| compound | case | functional | remark | result |
|---|---|---|---|---|
| orthorhombic Hf0.5Zr0.5O2(100) on amorphous SiO2 | O atom (bonded to 2 Zr at 2.11 to 2.24 Å and 2 Hf at 2.15 to 2.17 Å; 2.5 Å from the defect's centre; 5.2 Å into the orthorhombic Hf0.5Zr0.5O2 from the interface) at an O vacancy (charge -2; 4.5 Å into the orthorhombic Hf0.5Zr0.5O2 from the interface) in a stack | r2SCAN ΔSCF on HSE06 geometries | atoms' shifts narrowly missed their lab check; one small model of the interface; the alloy is an ordered stand-in | O 1s chemical shift relative to the same atom in the absence of the defect -0.21 eV |
| a-In-Zn-O (cation ratio In:Zn = 1:1) | O atom (neighbours Zn at 1.90 Å (which has 4 O), Zn at 1.92 Å (3 O), In at 2.22 Å (5 O), Zn at 2.27 Å (5 O); 3.02 Å from the defect) at interstitial H (charge -1; as H on metal; nearest metals Zn at 1.6 Å, Zn at 1.6 Å, In at 2.9 Å, In at 2.9 Å and In at 3.2 Å) | LAK ΔSCF on r2SCAN geometries | not checked against measurements; a learned potential made the glass; usually not the lowest form at this charge; includes a lasting rearrangement of the glass; without the cell's charged background, about 0.2 eV higher per unit of positive charge | O 1s binding energy relative to the average for oxygen in the defect-free film -0.13 eV |
| clean Cu(111) surface | O atom (bonded to C and Sn) of intact adsorbed Sn(OMe)4, areal coverage of 1.14 per square nanometer | RPBE ΔSCF on r2SCAN+rVV10 geometries | not checked against measurements; partly dissociated, with a bond stretched by over 18%; a charge-transfer final state, so the main line may lie higher | core-level O 1s binding-energy shift (relative to O bonded to C and Sn in gaseous Sn(OMe)4, after adding the adsorbate-free surface's work function) -1.88 eV |
| HfO2/SiO2/Si(001) | O atom (bonded to 3 Hf at 2.00 to 2.12 Å; 2.6 Å from the defect's centre; 4.5 Å into the amorphous HfO2 from the SiO2/HfO2 interface nearest the channel's upper face) at an O vacancy (charge +2; 3.5 Å into the amorphous HfO2 from the SiO2/HfO2 interface nearest the channel's upper face) in a stack | HSE06 ΔSCF | atoms' shifts narrowly missed their lab check; one small model of the interface; atoms move off their sites; the defect has rebonded away from its first site; a final state kept from drawing electrons into an empty level | O 1s chemical shift relative to the same atom in the absence of the defect 0.16 eV |